Simulation summary

compound & space group & system & functional & remark & result \\
\hline
spinel MgTi2O4 & - & - & HSE06 & - & lowest Γ-point phonon frequency excluding acoustic modes (imaginary reported as negative) -69.63 1/cm \\
Sc3GaAl2N6 & P-3m1, #164 & - & r²SCAN & - & mass density 4.718 g/cm³; mean nearest-neighbour (NN) spacing 2.133 Å; lattice parameter along the a axis 3.066 Å; c-axis length 14.81 Å; mean Ga-site bond distance (CN = 6) 2.133 Å \\
HRhSe2 & Pmn2_1, #31 & - & HSE06+D3(BJ) & - & ΔHf -0.4 eV per atom \\
Sb4O2S2TeSe & Cm, #8 & - & LMBJ & - & calculated band gap 1.2 eV \\
GaBP2 & R3m, #160 & - & optPBE-vdW & - & lowest Γ-point phonon frequency excluding acoustic modes (imaginary reported as negative) 128.5 1/cm \\
TaZr2TiN2 & Amm2 & - & PBEsol & - & cell volume per atom 14 Å³/atom \\
C40 tantalum digermanide & - & - & HSE06 & - & lowest Γ-point phonon frequency excluding acoustic modes (imaginary reported as negative) 68.23 1/cm \\
ZrCoNi4 & F-43m, #216 & at 2.5 GPa & PBEsol & - & cell volume per atom 12 Å³/atom \\
scandium orthotantalate & I-4m2, #119 & - & PBEsol & - & lowest Γ-point phonon frequency excluding acoustic modes (imaginary reported as negative) 104.9 1/cm; average high-frequency dielectric constant 4.757; isotropically averaged refractive index n(λ → ∞) 2.181; extraordinary minus ordinary refractive index -0.080 \\
ZnPbF6 & R-3, #148 & under uniaxial strain of +3% in the [1-100] direction & r²SCAN & - & lowest Γ-point phonon frequency excluding acoustic modes (imaginary reported as negative) 115.7 1/cm \\
Sr4BaZn & P4/mmm, #123 & - & r²SCAN & - & lattice parameter along the a axis 4.074 Å; c-axis length 17.40 Å; mass density 3.182 g/cm³; mean nearest-neighbour (NN) spacing 3.746 Å; mean Ba–neighbor distance (12 nearest neighbors) 4.387 Å \\
SnWS4 & P-6m2, #187 & - & r2SCAN+rVV10 & doubtful: it includes the strain energy of another functional's geometry & ΔHf -0.5 eV per atom \\
BaLaZn4 & P6/mmm, #191 & - & HSE06 & - & calculated band gap 0.0 eV \\
InGa3P3As & R3m, #160 & biaxially strained by -0.5% in the (0001) plane & r2SCAN0 & - & calculated band gap 2.1 eV \\
Sr4S3Se & P4/mmm, #123 & at 0.5 GPa & r²SCAN & - & calculated minimum direct band gap 2.776 eV \\
Cu2ZnSnS4 & I-4 & +3.6% biaxial strain in the (001) plane & PBEsol & - & strain-induced change in total energy 12.62 meV atom⁻¹; mean biaxial stress (tension positive) 2.824 GPa \\